First-principles data

We ran DFT-HSE06 on As10MgSi8 (#12) and found that its calculated VBM–CBM gap is 0.46 eV.
When Sr4SnSe2S3 (R-3m) is calculated with DFT-r2SCAN, the high-frequency dielectric constant ε∞ (r2SCAN) is 5.71.
When In12Ga11Si2P23 (P3m1) is calculated with r2SCANh, the calculated VBM–CBM gap is 0.42 eV.
When O vacancy in CaTbScO4 (P212121) is calculated with r2SCAN, against HSE06's band edges (remark: 4f levels left out), the depth of the V_O donor level below the conduction band edge is 1.82 eV and the deepest defect level measured from the nearest band edge is 2.91 eV.
We ran r2SCANh on CrIn28Mg3N32 (#156) and found that its E_form is -0.16 eV per atom.
We ran DFT-r2SCAN on AlScY (#139) and found that its bulk modulus B is 62 GPa.
We ran r2SCAN+rVV10 on Bi2Cs2Pd(110) (#64) (remark: perhaps lowered by a distortion) and found that its surface formation energy is 0.32 J/m2.
When CdGeK2Se4 (#121) is calculated with the study of doping limits (r2SCAN+rVV10, against HSE06's band edges), the p-type doping limit above the VBM is 0.14 eV, the depth of the n-type pinning level below the bottom of the conduction band is 0.57 eV and the larger of the n-type and p-type doping limits is 0.57 eV.
We ran DFT-r2SCAN on Bi2CaGd3NaO13Te2 (#12) (remark: the magnetic order is undecided) and found that its highest magnetic moment on any atom is 6.87 Bohr magnetons, its magnetization is 0.21 T and its energetic preference for ferromagnetism over the lowest-lying alternative ordering is -2 meV per magnetic atom.
We ran DFT-HSE06 on CrNb4O20SiV2 (#3) and found that its calculated VBM–CBM gap is 2.62 eV.
We ran DFT-PBEsol on Ag2In6Ni (#164) and found that its bulk modulus B is 67 GPa.
When Ba5Hf12N18 (#162) is calculated with DFT-r2SCAN, the calculated VBM–CBM gap is 0.00 eV.
We ran DFT-r2SCAN on La5Tl3(001) (#130) (remark: on (001), C next to La, H to La and Tl) and found that its r2SCAN CH4(g) dissociative chemisorption barrier is 0.67 eV, its r2SCAN E_act for CH4_ads dissociation is 0.85 eV and its r2SCAN saddle-point energy for CH4 dissociation is 0.67 eV.
When α-ThSi2-type Ge2La (#141) is calculated with DFT-r2SCAN, the E_form is -0.75 eV per atom.
When Mn3CoSi4 (R3) is calculated with DFT-r2SCAN, the bulk modulus B is 186 GPa.
When Al3O6Re (#148) is calculated with DFT-r2SCAN, the bulk modulus B is 262 GPa.